Simulation summary

DD-RSH-CAM gives an interstitial Ni atom (Ni_i) in α-As2Se3 (remark: further charges may be stable) a spectral width of the emission at room temperature (h⁺ capture, initial q = +1) of 0.23 eV.
r2SCAN with HSE06 band edges gives C replacing N (CN) in MgAl2SiN4 (No. 121) a spectral width of the emission at room temperature (h⁺ capture, initial q = -1) of 0.58 eV.
r2SCAN+rVV10 with HSE06 band edges gives vanadium replacing Mg in ordered Mg0.5Cd0.5Se (No. 156) a spectral width of the emission at room temperature (h⁺ capture, initial q = 0) of 0.37 eV.
r2SCAN with HSE06 band edges predicts that Al replacing Mg (AlMg) in MgTa2O6 (No. 60) (remark: further charges may be stable) has a spectral width of the emission at room temperature (h⁺ capture, initial q = 0) of 0.70 eV.
r2SCAN with HSE06 band edges gives the Ta self-interstitial (Ta_i) in β-Li3TaO4 (No. 15) a spectral width of the emission at room temperature (h⁺ capture, initial q = +3) of 0.70 eV.
r2SCAN+rVV10 with HSE06 band edges gives N replacing Te (NTe) in Mg3Te2Se (No. 9) (Wyckoff position 4a (0.39, 0.25, 0.64)) (remark: further charges may be stable) an emission linewidth at room temperature for electron capture by the 0 charge state of 0.35 eV.
r2SCAN with HSE06 band edges gives vanadium replacing Si in α-Si3N4 (No. 159) (6c site (0.08, 0.51, 0)) an emission linewidth at room temperature for electron capture by the 0 charge state of 0.64 eV.
r2SCAN+rVV10 with HSE06 band edges predicts that Rb vacancy in Rb3Pr3P4S16 (P-1) (site 2i at 0.11 0.19 0.25) (remark: further charges may be stable) has an emission linewidth at room temperature for electron capture by the 0 charge state of 0.48 eV.
r2SCAN with HSE06 band edges gives Pm replacing K (PmK) in K2Ge(IO3)6 (No. 148) (remark: further charges may be stable) a spectral width of the emission at room temperature (h⁺ capture, initial q = 0) of 0.67 eV.
r2SCAN+rVV10 with HSE06 band edges gives an O-on-Br antisite (OBr) in WOBr4 (No. 79) a spectral width of the emission at room temperature (h⁺ capture, initial q = -1) of 0.32 eV.
r2SCAN with HSE06 band edges gives O replacing P (OP) in Zn2SnSiP4 (No. 82) (remark: further charges may be stable) a spectral width of the emission at room temperature (h⁺ capture, initial q = -1) of 0.37 eV.
r2SCAN with HSE06 band edges gives Al replacing Si (AlSi) in BaHfSi3O9 (No. 188) (remark: further charges may be stable) an emission linewidth at room temperature for electron capture by the 0 charge state of 0.78 eV.
r2SCAN with HSE06 band edges predicts that Co on Al's site in CaAlSiO4F (C2/c) (remark: further charges may be stable) has an emission linewidth at room temperature for electron capture by the +1 charge state of 0.67 eV.
HSE gives interstitial Ti in zinc-blende ZnSe (F-43m) (remark: further charges may be stable) a spectral width of the emission at room temperature (h⁺ capture, initial q = +1) of 0.29 eV.
r2SCAN with HSE06 band edges predicts that a vacancy on the Zn sublattice (VZn) in Zn3BeSe4 (No. 215) (remark: further charges may be stable) has an emission linewidth at room temperature for electron capture by the -1 charge state of 0.35 eV.
r2SCAN+rVV10 with HSE06 band edges predicts that N replacing Te (NTe) in Sr3TeS2 (No. 71) has an emission linewidth at room temperature for electron capture by the 0 charge state of 0.48 eV.